Computed values

When YPt2Cu2 [I4/mmm] is calculated with GGA-PBEsol, the cell volume per atom is 16.9 Å³ per atom.
When a V_N (q = 0) center (site 1 of 5) in Ta5WCN5 [Pm] (24-site supercell) is calculated with r²SCAN, the avg. 1NN radial relaxation around the defect (+ outward, − inward) is 0.004 Å and the max. displacement of host atoms is 0.145 Å.
When the (001) surface of YScN2 [I4_1/amd] (slab thickness = 9.3 Å) is calculated with HSE, the average nearest-neighbor distance is 2.227 Å, the film thickness measured between the outermost atomic centers is 7.102 Å and the shortest nearest-neighbor distance is 2.088 Å.
We ran GGA-PBEsol on Co substituting for Pd (site 1 of 2) in RhPd3 [I4/mmm] (1 in 24) and found that its density of states N(E) averaged over approximately EF ± 0.4 eV is 1.576 states/eV per atom, its spin polarization near the Fermi level is -5.06 %, its cell spin magnetic moment is 10.9 Bohr magnetons and its maximum spin magnetic moment on a single atom is 2.117 Bohr magnetons.